DFT results

## Ag$_{16}$Al$_{8}$Ga$_{8}$SSe$_{31}$ (P1, no. 1)
HSEsol results
E$_{f}$: -0.7 eV/atom

## Al$_{2}$Fe$_{5}$Si (I4/mmm, no. 139)
DFT (r2SCAN) results
E$_{f}$: -0.2 eV/atom

## Ni32B23P (Pm), no spin
DFT (r2SCAN) results
E$_{f}$: -0.3 eV/atom

## olivine-type GeLiO$_{4}$Sc
hybrid DFT (HSE06) results
E$_{f}$: -2.6 eV/atom